Computed values

formula  case  method  remark  result
amorphous In-Ga oxide (In:Ga = 1:5)  O atom (bonded to 3 Ga; 3.07 Å from the defect) at interstitial H (charge -1; as a hydroxyl; nearest metals Ga at 2.3 Å, Ga at 2.7 Å, Ga at 2.7 Å, Ga at 2.7 Å and In at 2.8 Å)  LAK on r2SCAN geometries  such values missed their lab check; a learned potential made the glass; metals trap two of the electrons, and in HSE06 such forms are almost never as stable as charge +1; includes a lasting rearrangement of the glass  ¹⁷O C_Q 5.12 MHz
amorphous Ga-Zn oxide (Ga:Zn = 5:1)  O atom (bonded to 3 Ga; 3.70 Å from the defect) at an O vacancy with one H 3.9 Å away (charge +1; as H on metal; the missing O was bonded to 3 Ga; the metals nearest to the vacant site are Ga at 1.8 Å, Ga at 2.1 Å, Ga at 2.4 Å, Ga at 2.9 Å and Ga at 3.2 Å)  LAK on r2SCAN geometries  such values missed their lab check; a learned potential made the glass  ¹⁷O C_Q 5.89 MHz
a-InZnO (In:Zn = 2:1)  O atom (bonded to 1 In and 2 Zn; 3.69 Å from the defect) at an O vacancy (charge +2; the missing O was bonded to 3 In; nearest metals In at 2.3 Å, In at 2.7 Å, In at 2.8 Å, Zn at 2.9 Å and Zn at 3.0 Å)  HSE06 on r2SCAN geometries  such values missed their lab check; a learned potential made the glass; includes a lasting rearrangement of the glass  ¹⁷O C_Q -2.38 MHz
In2O3 in the amorphous phase  O atom (bonded to 4 In; 3.11 Å from the defect) at interstitial H (charge -1; as H on metal; nearest metals In at 1.9 Å, In at 2.0 Å, In at 2.8 Å, In at 3.0 Å and In at 3.3 Å)  LAK on r2SCAN geometries  such values missed their lab check; a learned potential made the glass; usually not the lowest form at this charge  ¹⁷O C_Q -2.07 MHz
a-GaZnO (Ga:Zn = 1:1)  O atom (bonded to 2 Ga and 1 Zn; 3.59 Å from the defect) at interstitial H (charge -1; as a hydroxyl; nearest metals Zn at 2.4 Å, Ga at 2.5 Å, Ga at 2.6 Å, Zn at 2.7 Å and Ga at 3.0 Å)  DFT-r2SCAN  such values missed their lab check; a learned potential made the glass; metals trap two of the electrons; includes a lasting rearrangement of the glass  ¹⁷O C_Q 5.09 MHz; EFG asymmetry parameter η 0.30
amorphous In-Ga-Zn oxide (In:Ga:Zn = 3:2:1)  O atom (bonded to 2 In and 2 Ga; 3.28 Å from the defect) at interstitial H (charge -1; as a hydroxyl; nearest metals Ga at 2.5 Å, Ga at 2.6 Å, Ga at 2.6 Å, In at 2.8 Å and In at 2.8 Å)  HSE06 on r2SCAN geometries  such values missed their lab check; a learned potential made the glass; it may ionize in a larger cell; metals trap two of the electrons, and in HSE06 such forms are almost never as stable as charge +1; includes a lasting rearrangement of the glass  ¹⁷O C_Q 2.94 MHz
a-InGaO (In:Ga = 2:1)  O atom (bonded to 3 Ga; 2.76 Å from the defect) at an O vacancy holding one H (charge +1; as H on metal; the missing O was bonded to 2 In and 2 Ga; nearest metals Ga at 1.8 Å, Ga at 2.6 Å, In at 2.7 Å, Ga at 3.5 Å and Ga at 3.5 Å)  HSE06 on r2SCAN geometries  such values missed their lab check; a learned potential made the glass; includes a lasting rearrangement of the glass  ¹⁷O C_Q 5.00 MHz
In-Ga-Zn oxide (amorphous, 10:1:1 metal atomic ratio)  O atom (bonded to 3 In at 2.02 to 2.19 Å), defect-free, quenched sample 5  HSE06 on r2SCAN geometries  such values missed their lab check; a learned potential made the glass  ¹⁷O C_Q 5.17 MHz
Ga2O3 in the amorphous phase  O atom (bonded to 4 Ga; to 3 Ga without the defect; 2.64 Å from the defect) at an O vacancy (charge +2; the missing O was bonded to 3 Ga; nearest metals Ga at 1.9 Å, Ga at 1.9 Å, Ga at 2.0 Å, Ga at 3.1 Å and Ga at 3.2 Å)  HSE06 on r2SCAN geometries  such values missed their lab check; a learned potential made the glass  ¹⁷O C_Q 4.98 MHz
a-InGaO (In:Ga = 3:1)  O atom (bonded to 3 In at 2.11 to 2.14 Å), defect-free, quenched sample 5  HSE06 on r2SCAN geometries  such values missed their lab check; a learned potential made the glass  ¹⁷O C_Q 4.46 MHz
amorphous In-Ga-Zn oxide (In:Ga:Zn = 2:1:3)  O atom (bonded to 2 In and 1 Zn; 3.77 Å from the defect) at two interstitial H from a split H2 (charge 0; as one H on metal and a hydroxyl; the metals nearest to either H are Zn at 1.7 Å, Zn at 1.8 Å, Zn at 2.2 Å, In at 2.6 Å and In at 2.8 Å)  LAK on r2SCAN geometries  such values missed their lab check; a learned potential made the glass; the sign means little, as η is near 1  ¹⁷O C_Q 4.18 MHz
amorphous In-Zn oxide (In:Zn = 1:2)  O atom (bonded to 4 Zn; 2.97 Å from the defect) at an O vacancy holding one H (charge -1; as H on metal; the missing O was bonded to 2 In and 2 Zn; nearest metals Zn at 1.9 Å, In at 2.1 Å, Zn at 2.4 Å, In at 2.5 Å and Zn at 2.9 Å)  DFT-r2SCAN  such values missed their lab check; a learned potential made the glass; it may ionize in a larger cell; metals trap two of the electrons, and in HSE06 such forms are almost never as stable as charge +1; includes a lasting rearrangement of the glass  ¹⁷O C_Q 2.51 MHz; EFG asymmetry parameter η 0.33
a-GaZnO (Ga:Zn = 1:2)  O atom (bonded to 1 Ga and 3 Zn at 1.84 to 2.19 Å), defect-free, quenched sample 5  HSE06 on r2SCAN geometries  such values missed their lab check; a learned potential made the glass  ¹⁷O C_Q -2.21 MHz
amorphous In-Ga-Zn oxide (In:Ga:Zn = 5:1:3)  O atom (bonded to 2 In and 2 Zn; to 1 In and 2 Zn without the defect; 3.80 Å from the defect) at an O vacancy holding one H (charge -1; as H on metal; the missing O was bonded to 4 In; nearest metals In at 1.7 Å, In at 1.8 Å, In at 2.2 Å, In at 2.4 Å and Zn at 3.2 Å)  LAK on r2SCAN geometries  such values missed their lab check; a learned potential made the glass; it may ionize in a larger cell; metals trap two of the electrons, and in HSE06 such forms are almost never as stable as charge +1  ¹⁷O C_Q -1.27 MHz
amorphous In-Zn oxide (In:Zn = 5:1)  O atom (bonded to 4 In; 2.80 Å from the defect) at an O vacancy (charge 0; the missing O was bonded to 3 In and 1 Zn; nearest metals In at 2.0 Å, In at 2.2 Å, In at 2.5 Å, Zn at 3.3 Å and In at 3.5 Å)  DFT-r2SCAN  such values missed their lab check; a learned potential made the glass; it may ionize in a larger cell  ¹⁷O C_Q -1.97 MHz; EFG asymmetry parameter η 0.79
amorphous In-Ga-Zn oxide (In:Ga:Zn = 2:1:2)  O atom (bonded to 2 In and 2 Zn; 2.93 Å from the defect) at interstitial H (charge -1; as a hydroxyl; nearest metals In at 2.6 Å, Zn at 2.6 Å, Zn at 2.6 Å, In at 2.7 Å and In at 2.8 Å)  DFT-r2SCAN  such values missed their lab check; a learned potential made the glass; it may ionize in a larger cell; metals trap two of the electrons, and in HSE06 such forms are almost never as stable as charge +1  ¹⁷O C_Q 2.02 MHz; EFG asymmetry parameter η 0.60
a-InZnO (In:Zn = 1:5)  O atom (bonded to 4 Zn; 2.77 Å from the defect) at interstitial H (charge -1; as H on metal; nearest metals Zn at 1.7 Å, In at 1.9 Å, In at 2.8 Å, Zn at 2.8 Å and Zn at 2.9 Å)  LAK on r2SCAN geometries  such values missed their lab check; a learned potential made the glass; usually not the lowest form at this charge  ¹⁷O C_Q 1.88 MHz
amorphous In-Ga-Zn oxide (In:Ga:Zn = 2:1:1)  O atom (bonded to 3 In and 1 Ga; 3.16 Å from the defect) at interstitial H (charge -1; as H on metal; nearest metals In at 1.8 Å, In at 1.9 Å, Zn at 2.7 Å, Zn at 3.0 Å and In at 3.2 Å)  LAK on r2SCAN geometries  such values missed their lab check; a learned potential made the glass; usually not the lowest form at this charge  ¹⁷O C_Q 3.89 MHz
amorphous InGaZnO4 (cooled at 3 K/ps)  O atom (bonded to 2 Ga and 1 Zn at 1.84 to 2.13 Å), defect-free, quenched sample 6  DFT-r2SCAN  such values missed their lab check; a learned potential made the glass; the sign means little, as η is near 1  ¹⁷O C_Q -5.32 MHz; EFG asymmetry parameter η 0.93
a-InGaO (In:Ga = 1:2)  O atom (bonded to 2 In and 2 Ga; 2.64 Å from the defect) at an O vacancy (charge +2; the missing O was bonded to 3 Ga; nearest metals Ga at 1.8 Å, Ga at 2.1 Å, Ga at 2.8 Å, In at 3.1 Å and Ga at 3.5 Å)  DFT-r2SCAN  such values missed their lab check; a learned potential made the glass  ¹⁷O C_Q 2.21 MHz; EFG asymmetry parameter η 0.86
In-Ga-Zn oxide (amorphous, 1:4:1 metal atomic ratio)  O atom (bonded to 3 Ga; 2.27 Å from the defect) at interstitial H (charge +1; as a hydroxyl; nearest metals Ga at 2.4 Å, Ga at 2.4 Å, Ga at 2.8 Å, Zn at 3.0 Å and Ga at 3.1 Å)  DFT-r2SCAN  such values missed their lab check; a learned potential made the glass  ¹⁷O C_Q 5.00 MHz; EFG asymmetry parameter η 0.63
amorphous In-Zn oxide (In:Zn = 1:3)  O atom (neighbours Zn at 1.90 Å (which has 4 O), Zn at 1.94 Å (4 O), Zn at 1.98 Å (4 O), Zn at 2.25 Å (5 O); 2.56 Å from the defect) at interstitial H (charge -1; as H on metal; nearest metals In at 1.8 Å, Zn at 2.5 Å, Zn at 2.6 Å, Zn at 2.7 Å and Zn at 3.2 Å)  DFT-r2SCAN  such values missed their lab check; a learned potential made the glass; usually not the lowest form at this charge  ¹⁷O C_Q 2.66 MHz; EFG asymmetry parameter η 0.74
In-Ga-Zn oxide (amorphous, 3:1:1 metal atomic ratio)  O atom (bonded to 2 In, 1 Ga and 1 Zn; 3.99 Å from the defect) at an O vacancy with one H 3.9 Å away (charge +1; as H on metal; the missing O was bonded to 1 In and 3 Zn; the metals nearest to the vacant site are Zn at 2.0 Å, Zn at 2.1 Å, Zn at 2.4 Å, In at 2.5 Å and In at 3.0 Å)  DFT-r2SCAN  such values missed their lab check; a learned potential made the glass  ¹⁷O C_Q 2.24 MHz; EFG asymmetry parameter η 0.29
In-Ga-Zn oxide (amorphous, 4:1:1 metal atomic ratio)  O atom (bonded to 3 In and 1 Ga; 3.53 Å from the defect) at interstitial H (charge -1; as a hydroxyl; nearest metals Zn at 2.4 Å, In at 2.7 Å, In at 3.1 Å, Ga at 3.1 Å and Ga at 3.2 Å)  LAK on r2SCAN geometries  such values missed their lab check; a learned potential made the glass; it may ionize in a larger cell; metals trap two of the electrons, and in HSE06 such forms are almost never as stable as charge +1; includes a lasting rearrangement of the glass  ¹⁷O C_Q -2.40 MHz
In-Ga-Zn oxide (amorphous, 1:3:2 metal atomic ratio)  O atom (bonded to 1 In, 1 Ga and 1 Zn at 1.86 to 2.13 Å), defect-free, quenched sample 6  HSE06 on r2SCAN geometries  such values missed their lab check; a learned potential made the glass; the sign means little, as η is near 1  ¹⁷O C_Q 4.53 MHz
a-GaZnO (Ga:Zn = 2:1)  O atom (bonded to 3 Ga; 2.39 Å from the defect) at an O vacancy holding one H (charge +1; as H on metal; the missing O was bonded to 2 Ga and 2 Zn; nearest metals Zn at 1.9 Å, Ga at 1.9 Å, Zn at 2.4 Å, Ga at 2.4 Å and Zn at 3.4 Å)  HSE06 on r2SCAN geometries  such values missed their lab check; a learned potential made the glass  ¹⁷O C_Q 4.68 MHz
amorphous In-Ga-Zn oxide (In:Ga:Zn = 1:1:4)  O atom (bonded to 4 Zn; 3.18 Å from the defect) at interstitial H (charge -1; as a hydroxyl; nearest metals Zn at 2.3 Å, Zn at 2.7 Å, Zn at 2.7 Å, Ga at 2.8 Å and In at 2.8 Å)  HSE06 on r2SCAN geometries  such values missed their lab check; a learned potential made the glass; metals trap two of the electrons, and in HSE06 such forms are almost never as stable as charge +1; includes a lasting rearrangement of the glass  ¹⁷O C_Q -2.61 MHz
amorphous Ga-Zn oxide (Ga:Zn = 1:5)  O atom (bonded to 2 Ga and 1 Zn; 3.24 Å from the defect) at an O vacancy (charge +2; the missing O was bonded to 4 Zn; nearest metals Zn at 1.6 Å, Zn at 1.9 Å, Zn at 2.2 Å, Zn at 2.5 Å and Zn at 3.1 Å)  HSE06 on r2SCAN geometries  such values missed their lab check; a learned potential made the glass; includes a lasting rearrangement of the glass; the sign means little, as η is near 1  ¹⁷O C_Q 3.45 MHz
In-Ga-Zn oxide (amorphous, 1:2:1 metal atomic ratio)  O atom (bonded to 1 In and 2 Ga; 2.86 Å from the defect) at interstitial H (charge -1; as a hydroxyl; nearest metals In at 2.6 Å, In at 2.6 Å, Ga at 2.7 Å, Ga at 2.8 Å and Ga at 3.0 Å)  HSE06 on r2SCAN geometries  such values missed their lab check; a learned potential made the glass; metals trap two of the electrons, and in HSE06 such forms are almost never as stable as charge +1; includes a lasting rearrangement of the glass  ¹⁷O C_Q 4.69 MHz
In-Ga-Zn oxide (amorphous, 2:3:1 metal atomic ratio)  O atom (bonded to 2 In and 1 Ga; 3.89 Å from the defect) at an O vacancy (charge +2; the missing O was bonded to 4 In; nearest metals In at 2.0 Å, In at 2.3 Å, In at 2.3 Å, In at 2.4 Å and Ga at 3.8 Å)  DFT-r2SCAN  such values missed their lab check; a learned potential made the glass; includes a lasting rearrangement of the glass  ¹⁷O C_Q 5.05 MHz; EFG asymmetry parameter η 0.20
In-Ga-Zn oxide (amorphous, 3:1:2 metal atomic ratio)  O atom (bonded to 1 In, 1 Ga and 1 Zn; 3.28 Å from the defect) at interstitial H (charge -1; as H on metal; nearest metals Zn at 1.6 Å, Zn at 1.8 Å, Zn at 3.0 Å, Zn at 3.6 Å and Ga at 3.7 Å)  DFT-r2SCAN  such values missed their lab check; a learned potential made the glass; usually not the lowest form at this charge; includes a lasting rearrangement of the glass  ¹⁷O C_Q 5.13 MHz; EFG asymmetry parameter η 0.16
In-Ga-Zn oxide (amorphous, 5:1:6 metal atomic ratio)  O atom (bonded to 1 In and 3 Zn; 3.82 Å from the defect) at interstitial H (charge +1; as a hydroxyl; nearest metals Zn at 2.4 Å, In at 2.5 Å, In at 2.6 Å, In at 2.7 Å and In at 3.0 Å)  HSE06 on r2SCAN geometries  such values missed their lab check; a learned potential made the glass; the structure isn't a minimum in HSE06  ¹⁷O C_Q 2.53 MHz